Computed values

Task: estimate the r²SCAN result for La₃Zn₂Ga₃ intermetallic (Cmcm).
Answer: Fermi-level DOS projected onto La 5d orbitals (per eV per La atom) 0.45, Fermi-level DOS projected onto La 4f orbitals (per eV per La atom) 0.042, Fermi-level DOS projected onto Zn 3d orbitals (per eV per Zn atom) 0.007, Fermi-level DOS projected onto Ga 4s orbitals (per eV per Ga atom) 0.009 and Fermi-level DOS projected onto Ga 4p orbitals (per eV per Ga atom) 0.12

Task: estimate the r²SCAN result for BaSrNi₄Sn₂ intermetallic (P6̄m2).
Answer: atomic volume 22.4 Å³ per atom